First-principles data

With SevenNet-0 (machine-learned potential), we obtain for diindium trioxide (In2O3) (C2/m, #12) an energy relative to the Ia-3 structure of 97.65 meV/atom.